First-principles data

We ran r²SCAN+rVV10 on the neutral La vacancy in La2NiZnO6 (C2/m) (40-atom simulation cell) (remark: doubtful) and found that its total spin magnetic moment of the cell is 3 μ_B.
We ran mTASK on the neutral Tl vacancy (4-fold site) in thallium carbonate (C2/m) (36-atom simulation cell) and found that its total spin magnetic moment of the cell is 0.999 μ_B and its largest local magnetic moment (spin contribution) is 0.325 μ_B.
We ran hybrid DFT (HSE06) on V substituting for Cr in Ti2CrCN2 (I4mm) (20% V) (remark: not the ground state; doubtful) and found that its total spin magnetic moment of the cell is 7.445 μ_B and its largest local magnetic moment (spin contribution) is 2.665 μ_B.
When a Mn-for-Cu substitution in Cu2CdSnTe4 (I-42m) (x_Mn = 25%) is calculated with DFT (LDA) (remark: doubtful: the moment doesn't fit the electron count, so bands are partly filled on this k-mesh), the total spin magnetic moment of the cell is 4.356 μ_B and the largest local magnetic moment (spin contribution) is 4.509 μ_B.
We ran r²SCAN+D4 on a P-for-S substitution (next to 6 Sr) in Sr3CaS4 (P4/mmm) (1-in-16 replacement) and found that its total spin magnetic moment of the cell is 1 μ_B and its largest local magnetic moment (spin contribution) is 0.625 μ_B.
When a Li-for-Si substitution in zinc blende SiGe (1-in-27 replacement) is calculated with DFT (r2SCAN) (remark: doubtful: the moment doesn't fit the electron count, so bands are partly filled on this k-mesh), the total spin magnetic moment of the cell is 1.25 μ_B and the largest local magnetic moment (spin contribution) is 0.100 μ_B.
When the neutral Na self-interstitial in sodium hexafluorotitanate (P-31m) (27-atom simulation cell) is calculated with r²SCAN+D3(BJ)-ATM, the total spin magnetic moment of the cell is 1 μ_B and the largest local magnetic moment (spin contribution) is 0.268 μ_B.
When a vanadium-for-Cu substitution in copper(I) tetracyanoborate (P-43m) (1-in-4 replacement) is calculated with HSE12s, the total spin magnetic moment of the cell is 4 μ_B and the largest local magnetic moment (spin contribution) is 2.659 μ_B.
When Zn substituting for In in InBr (Cmcm) (1 in 12) is calculated with hybrid DFT (HSE06), the total spin magnetic moment of the cell is 1 μ_B and the largest local magnetic moment (spin contribution) is 0.176 μ_B.
We ran DFT (r2SCAN) on W substituting for Ru in Ba2LaRuO6 (R-3) (1 in 4) (remark: not the ground state) and found that its total spin magnetic moment of the cell is 8 μ_B and its largest local magnetic moment (spin contribution) is 1.652 μ_B.
We ran DFT (LDA) on a neutral Cu vacancy in KCuTe (P-6m2) (24-atom cell) (remark: doubtful) and found that its total spin magnetic moment of the cell is 0.002 μ_B and its largest local magnetic moment (spin contribution) is 0.000 μ_B.
We ran mTASK on a neutral P-on-S antisite (site 1 of 3) in Li3PS4 (Pmn21) (32-atom cell) and found that its total spin magnetic moment of the cell is 0.998 μ_B and its largest local magnetic moment (spin contribution) is 0.395 μ_B.